PtBi2Se (space group R-3m) by r²SCAN+rVV10 -> bulk modulus 85 GPa
Ba5La3Te8 (space group R-3m) by r²SCAN+rVV10 -> bulk modulus 42 GPa
PN2H (space group P2/c) by r2SCAN -> bulk modulus 61 GPa
Sr3LaRhO6 (space group No. 167) by r2SCAN -> bulk modulus 111 GPa